First-principles data

formula; symmetry; case; method; remark; result
Ga4SeS3; P3m1; +2.4% uniaxial strain along [1-100]; PBE+D3(BJ); -; "lattice constant a 3.710 Å; lattice constant c 15.49 Å; density 4.143 g/cm³; mean distance to the nearest neighbour 2.391 Å; shortest distance from Se to its first shell of neighbours 2.452 Å; longest distance from Se to its first shell of neighbours 2.463 Å"
LaPt2GeSi; Pmm2; -; MS2; -; calculated band gap 0.00 eV
ZrNbN2; P-6m2; -; MS2; -; "density of states within about 0.2 eV of the Fermi level 0.484 states/eV per atom; mean Fermi velocity 5.505 10⁵ m/s"
CsLaCl4; R-3m; -; GGA-PBEsol; without LO-TO splitting; top optical phonon 242 cm-1